Compound; Method; r_Sc–H (new bond in product 1) [Å]; Mayer bond order of the first product's new scandium–hydrogen bond; Hirshfeld stockholder charge on the first product's scandium atom [e]; Length of the new germanium–chlorine bond in the second reaction product [Å]; Mayer's bond order for the new germanium-chlorine bond in the second-listed product; Hirshfeld charge on Ge in the second product [e]
gas-phase ligand exchange ScCp2Cl + GeH4 → ScHCp2 + GeH3Cl; ωB97X-D3(BJ); 1.82; 0.96; 0.40; 2.15; 1.01; 0.33